We ran PBEsol on trigonal ordered Mg0.5Cd0.25Hg0.25Te in P3m1 and found that its V/N is 34 A^3/atom.
We ran HSE06 on the (100) face of orthorhombic hafnium niobium titanium oxide HfNbTi2O8 in Cmmm (9.9 Å slab) (remark: doubtful: it includes the strain energy of another functional's geometry) and found that its specific surface energy is 0.9 J m-2.
When selenium-site arsenic (As_Se) (site 1 of 3) in monoclinic PdSe6Cl2 in P2_1/c (1 out of 24) is calculated with rVV10, the calculated widest band gap in the vicinity of the Fermi level is 0.340 eV and the calculated E_gap (HOMO-LUMO) is 0.340 eV.
We ran r²SCAN on the (111) surface of vacancy-ordered double perovskite Cs2TeCl6 in Fm-3m (18.1 Å film) and found that its average nearest-neighbor distance ⟨dNN⟩ is 2.806 angstrom, its extent of the slab's atomic coordinates along the surface normal is 15.16 angstrom and its minimum nearest-neighbour distance is 2.545 angstrom.
We ran HSEsol on the (110) surface of MgY3Pd2CuAl2 in Amm2 (3.8 Å film) and found that its workfunction is 2.8 eV.
We ran mTASK on a 2D sheet of monoclinic HfSSe in C2/m (layer number N = 1) and found that its calculated lowest direct band-gap energy E_dir is 1.773 eV.
We ran HISS on the (110) surface of Fe2PtPdNi2 in P4/mmm (3.7 Å film) and found that its calculated band gap Eg is 0.0 eV.
We ran r²SCAN on gallium-site silicon (Si_Ga) (site 1 of 3) in monoclinic ordered In0.5Ga0.375Al0.125Sb in Pm (1 out of 6) (remark: doubtful) and found that its substitution energy E_sub is 1.4 eV.
When germanium-site bismuth (Bi_Ge) in trigonal tantalum germanide TaGe2 in P3_212 (1 out of 18) is calculated with HSE06, the substitution energy E_sub is 2.1 eV.
When the (100) face of tetragonal ordered Cd0.8Hg0.2Se in I-4m2 (8.6 Å slab) is calculated with r²SCAN, the specific surface energy is 0.3 J m-2.
We ran PBEsol on oxygen-site chlorine (Cl_O) (site 2 of 6) in orthorhombic niobium titanium oxide NbTi3O8 in Pmm2 (1 out of 16) and found that its near-Fermi-level density of states (DOS, window half-width ≈ 0.4 eV) is 0.366 states/eV per atom.
When monoclinic lead titanium oxide PbTiO3 in P2_1/m is calculated with HSE06+D3, the avg. distance from Ti to its 6 NNs is 1.990 angstrom.
When monoclinic ordered In0.2Ga0.8As0.8Sb0.2 in Cm is calculated with PBEsol, the θD from the mean sound velocity is 291.7 K.
When tetragonal La2Cu4Ge3As in P4mm is calculated with r²SCAN, the near-Fermi-level density of states (DOS, window half-width ≈ 0.4 eV) is 0.212 states/eV per atom.
When the (110) face of tetragonal NbV4Pt5 intermetallic in P4/mmm (7.6 Å slab) is calculated with HSE06, the calculated band gap Eg is 0.0 eV.
When monoclinic strontium aluminum vanadium oxide SrAlVO5 in C2/c is calculated with DD-RSH-CAM, the calculated widest band gap in the vicinity of the Fermi level is 5.918 eV and the calculated E_gap (HOMO-LUMO) is 5.918 eV.
When the (100) face of monoclinic ordered PdSe0.5S1.5 in P2_1 (5.8 Å slab) is calculated with HSE06, the ionization potential is 6.0 eV.
When Pt substituting for Al (6-fold site) in sillimanite (Al2SiO5) in Pnma (1 in 8) is calculated with optB86b-vdW, the net spin magnetic moment per cell is 1 μ_B and the maximum site-projected spin moment is 0.639 μ_B.
We ran PET-OMat-S (machine-learned potential) on the (11-20) face of rhombohedral TlAsTe2 in R3m (6.2 Å slab) and found that its specific surface energy is 0.2 J m-2.
We ran r2SCAN+D3(BJ) on neutral iodine on the tellurium site (I_Te) (site 3 of 7) in triclinic As5Te7I in P1 (26-atom cell, chemical potentials of the pure elements) and found that its E_form is 0.1 eV.
When monoclinic ordered PbCdSn2Te3.5S0.5 in Cm is calculated with PET-OMat-S (machine-learned potential), the incompressibility is 23 GPa.
We ran PBEsol on triclinic Al4B4P2Sb5As in P1 (remark: doubtful: it relaxed to a cell whose proportions differ from the given one's by over 8%) and found that its formation energy from the elements is 0.2 eV atom⁻¹.
We ran PET-OMAD-S (machine-learned potential) on a neutral nitrogen monovacancy (V_N) (site 2 of 2) in trigonal yttrium zirconium nitride Y3Zr2N4 in P-3m1 (36-atom cell, chemical potentials of the pure elements) and found that its E_form is 3.9 eV.
We ran r²SCAN on the (11-20) surface of Li4SrAs2 in R-3m (4.4 Å film) and found that its specific surface energy is 0.7 J m-2.